{"formula": "tetragonal strontium magnesium tungstate", "case": "Mg-site Mn", "xc": "r2SCAN with HSE06 band edges", "remark": "further charges may be stable", "zero-phonon transition energy for hole capture by the q = +1 defect [eV]": 2.70, "reorganisation energy λ for hole capture by a centre of charge +1 [eV]": 1.34, "average phonon energy ⟨ħω⟩ for hole trapping at a defect of charge +1 [meV]": 76, "lower bound on the electron–phonon coupling strength (Huang–Rhys S) for hole capture at defect charge +1": 17.5, "classical nonradiative hole-trapping barrier (defect charge +1 before capture) [eV]": 0.35, "free-to-bound emission peak (radiative hole capture, initial q = +1) [eV]": 1.36}
{"formula": "high-pressure clinoenstatite (MgSiO3)", "sg": "C2/c", "case": "Mg on Si's site", "xc": "r2SCAN with HSE06 band edges", "zero-phonon energy for electron capture at a centre of charge -1 [eV]": 3.63, "Franck–Condon relaxation energy on electron trapping by the -1 charge state [eV]": 1.35, "average phonon energy for electron capture in charge state -1 [meV]": 69, "lower bound on the Huang–Rhys factor S for electron capture in charge state -1": 19.6, "classical energy barrier to non-radiative electron capture by the defect in charge state -1 [eV]": 0.96, "PL band maximum ħω_max for radiative capture of a CBM electron in charge state -1 [eV]": 2.28}
{"formula": "potassium lanthanum sulfide", "sg": "R-3m, no. 166", "case": "antisite K on the La sublattice", "xc": "r2SCAN+rVV10 with HSE06 band edges", "zero-phonon energy for electron capture at a centre of charge -1 [eV]": 2.35, "Franck–Condon relaxation energy on electron trapping by the -1 charge state [eV]": 0.62, "average phonon energy for electron capture in charge state -1 [meV]": 23, "lower bound on the Huang–Rhys factor S for electron capture in charge state -1": 27.0, "classical energy barrier to non-radiative electron capture by the defect in charge state -1 [eV]": 1.22, "PL band maximum ħω_max for radiative capture of a CBM electron in charge state -1 [eV]": 1.73}
{"formula": "cristobalite-like GeSe2", "sg": "I-42d", "case": "V on Ge's site", "xc": "r2SCAN+rVV10 with HSE06 band edges", "zero-phonon transition energy for hole capture by the q = -1 defect [eV]": 1.31, "reorganisation energy λ for hole capture by a centre of charge -1 [eV]": 0.26, "average phonon energy ⟨ħω⟩ for hole trapping at a defect of charge -1 [meV]": 24, "lower bound on the electron–phonon coupling strength (Huang–Rhys S) for hole capture at defect charge -1": 10.7, "classical nonradiative hole-trapping barrier (defect charge -1 before capture) [eV]": 1.09, "free-to-bound emission peak (radiative hole capture, initial q = -1) [eV]": 1.06}
{"formula": "silver niobium sulfide Ag₃NbS₄", "sg": "P-43m, no. 215", "case": "antisite Nb on the Ag sublattice", "xc": "r2SCAN+rVV10 with HSE06 band edges", "zero-phonon energy for electron capture at a centre of charge +1 [eV]": 1.65, "Franck–Condon relaxation energy on electron trapping by the +1 charge state [eV]": 0.06, "PL band maximum ħω_max for radiative capture of a CBM electron in charge state +1 [eV]": 1.59, "300 K emission peak width (FWHM) for capture of a CBM electron by the +1 charge state [eV]": 0.13}
{"formula": "strontium dialuminate", "sg": "C2/c, no. 15", "case": "Sr-site Li", "xc": "r2SCAN with HSE06 band edges", "remark": "further charges may be stable", "zero-phonon energy for electron capture at a centre of charge 0 [eV]": 3.87, "Franck–Condon relaxation energy on electron trapping by the 0 charge state [eV]": 1.46, "average phonon energy for electron capture in charge state 0 [meV]": 72, "lower bound on the Huang–Rhys factor S for electron capture in charge state 0": 20.3, "classical energy barrier to non-radiative electron capture by the defect in charge state 0 [eV]": 1.00, "PL band maximum ħω_max for radiative capture of a CBM electron in charge state 0 [eV]": 2.42}
{"formula": "barium tetratitanate", "sg": "Pmmn, no. 59", "case": "Ti-site Mn, Wyckoff 4e, x = 0.25, y = 0.63, z = 0.25", "xc": "HSE06 hybrid DFT", "remark": "further charges may be stable", "zero-phonon transition energy for hole capture by the q = -1 defect [eV]": 2.37, "reorganisation energy λ for hole capture by a centre of charge -1 [eV]": 1.27, "average phonon energy ⟨ħω⟩ for hole trapping at a defect of charge -1 [meV]": 78, "lower bound on the electron–phonon coupling strength (Huang–Rhys S) for hole capture at defect charge -1": 16.2, "classical nonradiative hole-trapping barrier (defect charge -1 before capture) [eV]": 0.24, "free-to-bound emission peak (radiative hole capture, initial q = -1) [eV]": 1.10}
{"formula": "indium aluminum arsenide InAl₂As₃", "sg": "Cc, no. 9", "case": "As-site O, crystallographic site 4a located at 0.14, 0.09, 0.39", "xc": "r2SCAN+rVV10 with HSE06 band edges", "zero-phonon energy for electron capture at a centre of charge +1 [eV]": 1.06, "Franck–Condon relaxation energy on electron trapping by the +1 charge state [eV]": 0.53, "average phonon energy for electron capture in charge state +1 [meV]": 18, "lower bound on the Huang–Rhys factor S for electron capture in charge state +1": 29.4, "classical energy barrier to non-radiative electron capture by the defect in charge state +1 [eV]": 0.13, "PL band maximum ħω_max for radiative capture of a CBM electron in charge state +1 [eV]": 0.52}